LaRuGeSi2 (I4mm, #107), strontium substituting for lanthanum (Sr_{La}), 1 in every 9 substituted
functional: HSE12s
average DOS within approximately ±0.4 eV of the Fermi level: 0.305 states/eV per atom

CrCo5 (Pm, #6)
functional: DFT-PBEsol
remark: doubtful: it relaxed to a cell whose proportions differ from the given one's by over 8%
average DOS within approximately ±0.4 eV of the Fermi level: 1.220 states/eV per atom
spin polarisation of the electronic states near the Fermi level: -8.35 %
largest atomic spin magnetic moment: 1.390 μ_B

B20 NiSi, titanium substituting for nickel (Ti_{Ni}), 1 in every 16 substituted
functional: r²SCAN+rVV10
remark: doubtful: the average over energy may be far from the value at the Fermi level itself, and can even change the other way
average DOS within approximately ±0.4 eV of the Fermi level: 0.305 states/eV per atom

Ag4GeSb3Te8 (R-3m, #166)
functional: HSE12s
average DOS within approximately ±0.4 eV of the Fermi level: 0.234 states/eV per atom

CaAl4 (I4/mmm, #139)
functional: AM05
average DOS within approximately ±0.4 eV of the Fermi level: 0.350 states/eV per atom

Ru2NiCuAl4 (Cm, #8), iron substituting for nickel (Fe_{Ni}), 1 in every 4 substituted
functional: HSE12s
average DOS within approximately ±0.4 eV of the Fermi level: 0.272 states/eV per atom

B1 TaC, antimony substituting for tantalum (Sb_{Ta}), 1 in every 27 substituted
functional: HSE03
average DOS within approximately ±0.4 eV of the Fermi level: 0.232 states/eV per atom

Nb2PdAl3 (P6_3/mmc, #194), titanium substituting for niobium (Ti_{Nb}), 1 in every 12 substituted
functional: DFT (LDA)
average DOS within approximately ±0.4 eV of the Fermi level: 0.523 states/eV per atom

Ta2Ir2Au (P4/mbm), Ti substituting for Ta, 8.33% Ti
functional: r²SCAN+SOC
average DOS within approximately ±0.4 eV of the Fermi level: 0.542 states/eV per atom

LaY2Pd9 (P4/mmm, #123), copper substituting for palladium (Cu_{Pd}) (site 2 of 4), 1 in every 18 substituted
functional: DFT-HSE06
average DOS within approximately ±0.4 eV of the Fermi level: 0.194 states/eV per atom

CuGePSe (R3m, #160), neutral phosphorus-on-selenium antisite defect (P_{Se}), 28 atoms per supercell
functional: DFT-r2SCAN
average DOS within approximately ±0.4 eV of the Fermi level: 0.207 states/eV per atom

Sn3Si11C2 (P3m1, #156), magnesium substituting for tin (Mg_{Sn}) (site 1 of 3), 1 in every 9 substituted
functional: DFT-PBEsol
average DOS within approximately ±0.4 eV of the Fermi level: 0.143 states/eV per atom

W3Mo5N4 (Pmm2, #25), neutral tungsten monovacancy (V_{W}) (site 1 of 3), 24 atoms per supercell
functional: r²SCAN-L
average DOS within approximately ±0.4 eV of the Fermi level: 0.562 states/eV per atom

V2PdNi (Cmmm, #65)
functional: BLYP
average DOS within approximately ±0.4 eV of the Fermi level: 0.996 states/eV per atom

L12 PtCu3, iron substituting for platinum (Fe_{Pt}), doped with 11.1% iron
functional: DFT-HSE06
remark: doubtful: the run may have ended in a false, metastable or unconverged electronic or spin state
average DOS within approximately ±0.4 eV of the Fermi level: 0.273 states/eV per atom
spin polarisation of the electronic states near the Fermi level: -14.43 %
total spin magnetic moment of the cell: 3.296 μ_B
largest atomic spin magnetic moment: 3.100 μ_B

BaPd5 (P6/mmm, #191), lanthanum substituting for barium (La_{Ba}), 1 in every 6 substituted
functional: DFT-HSE06
average DOS within approximately ±0.4 eV of the Fermi level: 0.626 states/eV per atom

Mg5Zr4 (I4/mmm)
functional: HSEsol
average DOS within approximately ±0.4 eV of the Fermi level: 0.547 states/eV per atom

Pt7Cu (Fm-3m, #225), scandium substituting for platinum (Sc_{Pt}) (next to 12 Pt), 1 in every 28 substituted
functional: DFT-HSE06
average DOS within approximately ±0.4 eV of the Fermi level: 0.741 states/eV per atom

La2PdZnAs2O2 (P-4m2, #115)
functional: BEEF-vdW
average DOS within approximately ±0.4 eV of the Fermi level: 0.399 states/eV per atom

W2Rh3Co3 (P-6m2, #187), neutral hydrogen in an interstitial position (H_{i}), 24 atoms per supercell
functional: BEEF-vdW
average DOS within approximately ±0.4 eV of the Fermi level: 0.707 states/eV per atom
spin polarisation of the electronic states near the Fermi level: -8.65 %
total spin magnetic moment of the cell: 4.388 μ_B
largest atomic spin magnetic moment: 0.596 μ_B

Sc6Sb2P (P-62m, #189), indium substituting for antimony (In_{Sb}), doped with 16.7% indium
functional: DFT-PBEsol
average DOS within approximately ±0.4 eV of the Fermi level: 1.234 states/eV per atom

Ge13C (I-4m2, #119), antimony substituting for germanium (Sb_{Ge}) (site 4 of 7), 1 in every 26 substituted
functional: DFT-PBEsol
average DOS within approximately ±0.4 eV of the Fermi level: 0.169 states/eV per atom

TaNi7 (P-6m2, #187), palladium substituting for nickel (Pd_{Ni}) (site 1 of 3), 1 in every 21 substituted
functional: DFT-HSE06
average DOS within approximately ±0.4 eV of the Fermi level: 0.693 states/eV per atom

Nb5Ge2Sb (I4/mcm, #140), neutral hydrogen in an interstitial position (H_{i}), 32 atoms per supercell
functional: r²SCAN+SOC
average DOS within approximately ±0.4 eV of the Fermi level: 0.534 states/eV per atom

HfZr2 (P6/mmm, #191)
functional: r²SCAN+SOC
average DOS within approximately ±0.4 eV of the Fermi level: 0.816 states/eV per atom

Ca3Zn4 (C2/m), Li substituting for Zn (8-fold site), 1 in 20
functional: DFT-r2SCAN
average DOS within approximately ±0.4 eV of the Fermi level: 0.648 states/eV per atom

NiAgCu2In2 (P3m1)
functional: DFT-HSE06
average DOS within approximately ±0.4 eV of the Fermi level: 0.264 states/eV per atom

NaIrPb2O6 (R3), neutral Na vacancy, 40-atom cell
functional: DFT-PBEsol
average DOS within approximately ±0.4 eV of the Fermi level: 0.405 states/eV per atom

gamma-Ti3O5 (C2/c), Ge substituting for O (site 1 of 3), 1 in 20
functional: r²SCAN+SOC
remark: doubtful: the average over energy may be far from the value at the Fermi level itself, and can even change the other way
average DOS within approximately ±0.4 eV of the Fermi level: 0.609 states/eV per atom

Y4As3Te (Pmmm), neutral Y vacancy (site 2 of 3), 32-atom cell
functional: DFT-PBEsol
average DOS within approximately ±0.4 eV of the Fermi level: 0.197 states/eV per atom

NbW3 (Fm-3m, #225), neutral niobium monovacancy (V_{Nb}), 32 atoms per supercell
functional: DFT-HSE06
average DOS within approximately ±0.4 eV of the Fermi level: 0.436 states/eV per atom

IrAl2O6 (P4_2/mnm, #136), neutral aluminum-on-iridium antisite defect (Al_{Ir}), 36 atoms per supercell
functional: rMS-RPBEl
average DOS within approximately ±0.4 eV of the Fermi level: 0.387 states/eV per atom